Simulation summary

At the r2SCAN+rVV10 level, SiCl4 on am-SiO2 with a surface Si-CH3 concentration of 4.1×10¹⁴ cm⁻² (molecular adsorbate, areal density 0.69 nm⁻²) (remark: one small patch, and a learned potential made the glass; at best metastable, as a reacted form is lower in r2SCAN+rVV10) shows a deformation energy of the surface of 0.01 eV, a deformation energy of the adsorbate of 0.00 eV, an interaction energy of the deformed adsorbate and surface of -0.41 eV, a nonlocal dispersion term of the adsorption energy of -0.31 eV, a zero-point energy change on adsorption of 0.01 eV and a highest harmonic wavenumber of the adsorbate of 616 cm-1.

According to r2SCAN+rVV10, phenol adsorbed on bare α-Al2O3(0001) (coverage 0.73 per nm², intact) has a deformation energy of the surface of 0.46 eV, a deformation energy of the adsorbate of 0.11 eV, an interaction energy of the deformed adsorbate and surface of -2.36 eV and a nonlocal dispersion term of the adsorption energy of -0.48 eV.

According to r2SCAN+rVV10, SiMe2Cl2 adsorbed on β-Si3N4(0001) with 6.0 NH2 and 6.0 NH per nm² (coverage 0.67 per nm², intact) has a deformation energy of the surface of 0.01 eV, a deformation energy of the adsorbate of 0.01 eV, an interaction energy of the deformed adsorbate and surface of -0.46 eV and a nonlocal dispersion term of the adsorption energy of -0.27 eV.

According to r2SCAN+rVV10, C2H2 adsorbed on the hydroxylated monoclinic HfO2 (-111) surface (2.3 terminal OH/nm² and 2.3 bridging OH/nm²) (molecular adsorbate, areal density 0.76 nm⁻²) (remark: a bond of the surface opens) has a deformation energy of the surface of 1.54 eV, a deformation energy of the adsorbate of 2.49 eV, an interaction energy of the deformed adsorbate and surface of -4.75 eV, a nonlocal dispersion term of the adsorption energy of -0.22 eV, a zero-point energy change on adsorption of 0.13 eV and a highest harmonic wavenumber of the adsorbate of 3123 cm-1.

According to r2SCAN+rVV10, SiH3(NiPr2) adsorbed on germanium (100)-(2×1) terminated with one H per dimer atom (molecular adsorbate, areal density 0.78 nm⁻²) has a deformation energy of the surface of 0.01 eV, a deformation energy of the adsorbate of 0.01 eV, an interaction energy of the deformed adsorbate and surface of -0.49 eV and a nonlocal dispersion term of the adsorption energy of -0.40 eV.

According to r2SCAN+rVV10, MoF6 adsorbed on the clean anatase TiO2(101) surface (molecular adsorbate, areal density 0.86 nm⁻²) (remark: at best metastable, as a reacted form is lower in r2SCAN+rVV10) has a deformation energy of the surface of 1.10 eV, a deformation energy of the adsorbate of 1.99 eV, an interaction energy of the deformed adsorbate and surface of -3.74 eV and a nonlocal dispersion term of the adsorption energy of -0.40 eV.

At the r2SCAN+rVV10 level, EtSH adsorbed on Si(111), with one H on each top Si atom (molecular adsorbate, areal density 0.87 nm⁻²) shows a deformation energy of the surface of 0.01 eV, a deformation energy of the adsorbate of 0.00 eV, an interaction energy of the deformed adsorbate and surface of -0.26 eV and a nonlocal dispersion term of the adsorption energy of -0.19 eV.

At the r2SCAN+rVV10 level, SiH3(NiPr2) on Ru(0001)-(1×1)-H with H in fcc hollow sites (molecular adsorbate, areal density 0.99 nm⁻²) shows a deformation energy of the surface of 0.00 eV, a deformation energy of the adsorbate of 0.04 eV, an interaction energy of the deformed adsorbate and surface of -0.68 eV and a nonlocal dispersion term of the adsorption energy of -0.55 eV.

According to r2SCAN+rVV10, Zr(MeCp)2Me(OMe) adsorbed on bare Cu(111) (molecular adsorbate, areal density 0.67 nm⁻²) has a deformation energy of the surface of 0.03 eV, a deformation energy of the adsorbate of 0.13 eV, an interaction energy of the deformed adsorbate and surface of -1.36 eV and a nonlocal dispersion term of the adsorption energy of -0.76 eV.